{"compound": "substrate-free ZrO₂ film with a thickness of 4 cation layers, cut parallel to the (110) plane of the polar Pca21 crystal", "system": "polar axis along c, clean surfaces", "method": "r2SCAN+rVV10", "remark": "not checked against measurements; the k-mesh can miss a band edge", "average ionization potential of the two surfaces [eV]": 6.00, "χ (mean of both faces) [eV]": 1.92, "calculated band-gap energy (counting any surface states) [eV]": 4.1}
{"compound": "a free-standing (101) film of 8 cation layers cut from polar orthorhombic (Pca21) HfO2", "system": "polar axis c, with 1 × (O replaced by N on the positive face and H⁺ added on the negative face) per 36 Å² cell", "method": "one-shot HSE06 on r2SCAN+rVV10 orbitals and geometries", "remark": "this method missed its lab check; sensitive to the arrangement of H; the k-mesh can miss a band edge", "depth of the bulk valence band maximum below the vacuum level of the positive polar face [eV]": 7.59, "ionisation potential from the bulk valence band maximum at the negatively polarised face [eV]": 6.83}